| Crystal | Symmetry | Theory | Remark | Energy relative to the Pm-3n structure [meV/atom] |
|---|---|---|---|---|
| body-centered cubic W | - | RPA@r2SCAN | - | -131.7 |
| Ta | Im-3m | HSE | doubtful: it includes the strain energy of another functional's geometry | 12.97 |